{"formula": "ordered Cd0.6Zn0.4S0.6Te0.4(0 1 0) surface", "sg": "Cm", "case": "film thickness 4.2 Å", "xc": "HSE06", "theoretical minimum direct energy gap [eV]": 3.159}
{"formula": "LaIr2In2", "sg": "I4/mmm", "case": "(100) surface, 4.3 Å film", "xc": "HSE06", "electronic DOS in a window of about ±0.2 eV centered on the Fermi energy [states/eV per atom]": 0.390}
{"formula": "HfNbTi2O8", "sg": "C222", "case": "neutral O vacancy (next to 1 Hf and 2 Ti), 36-atom cell", "xc": "HSE06", "electronic DOS in a window of about ±0.4 eV centered on the Fermi energy [states/eV per atom]": 0.115, "spin polarization near the Fermi level [%]": 73.38, "total spin moment per cell [μB]": 2.999, "largest on-site spin moment [μB]": 0.565}
{"formula": "LaScZn2", "sg": "P4/mmm", "case": "neutral Sc vacancy, 32-atom cell, from the pure elements", "xc": "LDA", "remark": "doubtful: it includes the strain energy of another functional's geometry", "defect formation energy [eV]": 2.3}
{"formula": "TiTaW2Mo4 intermetallic", "sg": "R-3m", "xc": "PET-OMat-S (machine-learned potential)", "K_0 [GPa]": 237}
{"formula": "W2Ag2CuAl3", "sg": "P4mm", "case": "Ti substituting for W (next to 4 Ag, 4 Al and 4 Cu), 1 in 8", "xc": "PBEsol+DMFT", "largest long-lived d-shell local moment in the paramagnetic state [μB]": 0.468, "maximum equal-time d-shell moment [μB]": 1.737}
{"formula": "Al4Hf2ZrC6", "sg": "R3m", "xc": "PBEsol", "electronic DOS in a window of about ±0.4 eV centered on the Fermi energy [states/eV per atom]": 0.138}
{"formula": "RuRh8 intermetallic", "sg": "I4/mmm", "case": "(1 0 0) face, film thickness 4.0 Å", "xc": "HSE06", "electronic DOS in a window of about ±0.2 eV centered on the Fermi energy [states/eV per atom]": 0.682}
{"formula": "LaInO3 (lanthanum indium oxide)", "sg": "P21/m", "xc": "HISS", "theoretical widest gap in the density of states around E_F [eV]": 4.548, "theoretical E_gap (HOMO-LUMO) [eV]": 4.548}
{"formula": "Y2Pd6Si (yttrium palladium silicide)", "sg": "R-3m", "xc": "SOGGA11", "electronic DOS in a window of about ±0.4 eV centered on the Fermi energy [states/eV per atom]": 0.359}
{"formula": "PdGaF6 (palladium gallium fluoride)", "sg": "P-1", "xc": "r²SCAN", "volume per atom [A^3/atom]": 12}
{"formula": "Zn3Tl2Se6 (zinc thallium selenide)", "sg": "R3", "xc": "PET-OMat-S+D3(BJ) (machine-learned potential)", "volume per atom [A^3/atom]": 26}